First-principles data

R-Nb2O5 (space group C2/m), +2% uniaxial strain along [010]; DFT-PBEsol; low-frequency dielectric constant: 30; vs measured: unstrained Nb2O5 (amorphous): static permittivity = 40